Computed values

According to MACE-MPA-0 (machine-learned potential), CoFeMn2 in Pmm2 (+1% uniaxial strain along [001]) has a volume of 10.6 Å³/atom. At the LDA level, TaMg14Ca in P-6m2 shows a density of states within about 0.4 eV of the Fermi level of 0.577 states/eV per atom.